TiWAl6 [C2/m], neutral Al vacancy (next to 8 Al, 3 Ti and 1 W), 24-atom cell, from the pure elements by rev-vdW-DF2 (remark: doubtful: it includes the strain energy of another functional's geometry) => defect formation energy 2.04 eV
V3C2 [R-3c], neutral H interstitial, 40-atom cell, V-rich by HSE06 hybrid DFT (remark: doubtful: it includes the strain energy of another functional's geometry) => defect formation energy -0.05 eV
monoclinic Sr3Pd8Au [C2/m], neutral V_Sr (20-fold site), 36-atom supercell, elemental reference states by SevenNet-l3i5 (machine-learned potential) => defect formation energy 3.38 eV
hexagonal Ca3FeN3 [P6_3/m], neutral Ca_i, 28-atom supercell, elemental reference states by DFT-LDA (remark: doubtful: it includes the strain energy of another functional's geometry) => defect formation energy 1.26 eV
monoclinic ordered MoS0.25SeTe0.75 [Cm], neutral Mo_Se (site 4 of 4), 24-atom supercell, elemental reference states by r2SCAN+rVV10 => defect formation energy 4.98 eV
tetragonal Sr2Zn3Al5 [P-4m2], neutral Zn_Al (site 2 of 4), 30-atom supercell, elemental reference states by DFT (PBEsol) => defect formation energy 0.04 eV
MgCd4Hg3S8 [P3m1], neutral Cd vacancy (site 2 of 4), 48-atom cell, from the pure elements by HSE06 hybrid DFT (remark: doubtful: it includes the strain energy of another functional's geometry) => defect formation energy 5.04 eV
tetragonal ZrMnRh2 [P4/mmm], neutral V_Mn, 32-atom supercell, elemental reference states by MACE-MPA-0 (machine-learned potential) (remark: not the ground state) => defect formation energy 1.73 eV
Hf2S3Se, neutral S vacancy (site 3 of 6) in a sheet, 36-atom cell, from the pure elements by DFT (PBEsol) (remark: doubtful) => defect formation energy 3.39 eV
tetragonal Mg2MnAu9 [P4/mmm], neutral N_i, 24-atom supercell, elemental reference states by rMS-RPBEl (remark: doubtful: it includes the strain energy of another functional's geometry) => defect formation energy 3.05 eV
Ca3LaAu4 [Im-3m], neutral Ca interstitial, 32-atom cell, from the pure elements by DFT (PBEsol) => defect formation energy 2.61 eV
rhombohedral Hf2IrAl3 [R-3m], neutral Al_Hf, 24-atom supercell, elemental reference states by r2SCAN meta-GGA => defect formation energy 1.35 eV
monoclinic Ag5Cu6Al [Cm], neutral V_Cu (site 5 of 6), 36-atom supercell, elemental reference states by PET-OMAD-S (machine-learned potential) => defect formation energy 0.83 eV
triclinic Ga6NP3As2 [P1], neutral N_P (site 2 of 3), 24-atom supercell, elemental reference states by WC (remark: doubtful: it includes the strain energy of another functional's geometry) => defect formation energy 1.27 eV
orthorhombic V12RuGe3 [Pmmm], neutral v_V (site 3 of 5), 32-atom supercell, elemental reference states by DFT (PBEsol) => defect formation energy 2.55 eV
monoclinic Ca5Ag [C2/m], neutral V_Ag, Ca-rich limit, 36-atom supercell by r2SCAN+SOC (remark: doubtful: it includes the strain energy of another functional's geometry) => defect formation energy 0.39 eV
GaBAsSb [Pmm2], neutral Sb-on-Ga antisite, 32-atom cell, from the pure elements by GAM (remark: doubtful: it includes the strain energy of another functional's geometry) => defect formation energy 2.62 eV
trigonal InAl5P4Sb2 [P3m1], neutral Al_Sb (next to 1 Al and 3 In), 48-atom supercell, elemental reference states by DFT (PBEsol) => defect formation energy 0.30 eV
tetragonal V2Pd9Bi [P4/mmm], neutral vanadium on the Pd site (site 2 of 4), 24-atom supercell, elemental reference states by DFT (PBEsol) => defect formation energy 0.38 eV
monoclinic YScFe2CGe2 [Cm], neutral Y_i, 28-atom supercell, elemental reference states by HSE06 hybrid DFT (remark: doubtful: it includes the strain energy of another functional's geometry) => defect formation energy 4.22 eV
orthorhombic LiScTi2O6 [Pmc2_1], neutral V_Li, 40-atom supercell, elemental reference states by MACE-MPA-0 (machine-learned potential) => defect formation energy 3.56 eV
YPdAs2 [C2/m], neutral As vacancy (4-fold site), 32-atom cell, from the pure elements by r2SCAN meta-GGA (remark: doubtful: the cells may differ in a second way, such as a distortion that only some of them made, so their differences needn't come from the stated change) => defect formation energy 1.51 eV
Ge7SSe2Te4 [Cm], neutral Ge vacancy (site 4 of 7), 42-atom cell, from the pure elements by DFT (PBEsol) => defect formation energy 0.64 eV
trigonal AuCuIn2Sn4 [P3m1], neutral In_Sn (next to 3 Cu), 32-atom supercell, elemental reference states by HSE06 hybrid DFT (remark: doubtful: it includes the strain energy of another functional's geometry) => defect formation energy -0.17 eV
tetragonal NbPt12Al3 [P4/mmm], neutral V_Pt (site 4 of 5), 32-atom supercell, elemental reference states by PET-MAD-S 1.6 (machine-learned potential) => defect formation energy 1.75 eV
orthorhombic AgSn5 [Fmmm], neutral V_Ag, Ag-rich limit, 24-atom supercell by PET-OMAD-S (machine-learned potential) => defect formation energy 0.29 eV
HgZn4S2Te3 [R3m], neutral S vacancy (site 2 of 2), 40-atom cell, from the pure elements by r2SCAN+D4 => defect formation energy 4.03 eV
Zr4AsN2S [P-6m2], neutral N interstitial, 32-atom cell, from the pure elements by BEEF-vdW (remark: doubtful: it includes the strain energy of another functional's geometry) => defect formation energy 2.68 eV
tetragonal NbIrCo2 [P4/mmm], neutral V_Co, 32-atom supercell, elemental reference states by r2SCAN meta-GGA => defect formation energy 1.97 eV
Sr2ZrAlO6 [Fm-3m], neutral Sr-on-Zr antisite, 40-atom cell, from the pure elements by HSE06 hybrid DFT (remark: doubtful: it includes the strain energy of another functional's geometry) => defect formation energy 10.88 eV
rhombohedral NaAg2AlF6 [R-3], neutral Li_i, 30-atom supercell, elemental reference states by HSE06 hybrid DFT (remark: doubtful: it includes the strain energy of another functional's geometry) => defect formation energy 0.04 eV
cubic Mo15Co [Pm-3m], neutral Co_Mo (site 1 of 4), Mo-rich limit, 32-atom supercell by DFT (PBEsol) => defect formation energy -0.43 eV